With PBEsol+D3(BJ), we obtain for cadmium selenide (CdSe) [P6_3/mmc] (remark: doubtful) a near-Fermi-level density of states (DOS, window half-width ≈ 0.4 eV) of 0.061 states/eV per atom.
With PBEsol, we obtain for the (10-10) surface of AgPd2AuSn2 [P-3m1] (16.1 Å film) a calculated energy band gap of 0.00 eV.
Calculations on a Si_Ge center in Ge (substitution level 1/54) with PBE yield a calculated E_LUMO − E_HOMO of 0.000 eV.
Calculations on the (110) surface of chalcopyrite ZnSnAs2 [I-42d] (6.2 Å film) with r2SCAN yield a VBM depth below vacuum of 5.13 eV.